DFT results

rev-vdW-DF2 predicts that the reaction CH2CHCC* → CHCHCC* + H* on Rh(100) has a C-H distance in the transition state (breaking bond) of 1.62 Å, a magnitude of the transition state's imaginary frequency (rigid slab) of 780 cm-1, a net Bader charge on the adsorbate in the transition state of -0.62 e and a zero-point correction to the forward barrier of -0.13 eV.